Computed values

Q: What does MACE-MPA-0 (machine-learned potential) give for low cristobalite (SiO2)?
A: The relative energy vs. the P3221 polymorph is -8.87 meV per atom.

Q: What does DFT-LDA give for rutile GeO2 (P42/mnm)?
A: The relative energy vs. the P3221 polymorph is -201.8 meV per atom.